First-principles data

r2SCAN+U predicts that monoclinic V5O12 (No. 5) has an enthalpy of formation of -2.28 eV/atom.